Calculated properties

OH-terminated amorphous HfO2 (6.7 OH nm⁻²), reaction Hf(NMe2)4 → HfC8H24N4(H)* (in which the surface's O-H bond parts, with what it took from the surface in brackets; Hf(NMe2)4 = tetrakis(dimethylamido)hafnium) at a full inhibitor layer of butanoic acid (bound by nPrCOOH + OH* → C4H7O2* + H2O; 5.0 per nm²), less one molecule per cell,, in-plane cell area 1.19 nm² by r2SCAN+rVV10 (remark: one patch of a glass that a learned potential made) → length of the reacting N–H bond in the transition-state structure 1.21 Å, length of the reacting O–H bond in the transition-state structure 1.33 Å